PBE0@PBE gives orthorhombic GeSi2O6 in C222 (+2% axial strain in the [001] direction) a calculated smallest direct gap of 6.935 eV.

DFT-PBE gives trigonal Ca3Co2Pt2P4 in P-3m1 a volume of 18.6 Å³/atom.

WC predicts that trigonal PbSi5C6 in P31m (remark: doubtful) has an electron effective mass of 0.38 m_e.

DFT-PBE predicts that orthorhombic TbNiGe3 in Cmmm has a volume of 18.3 Å³/atom.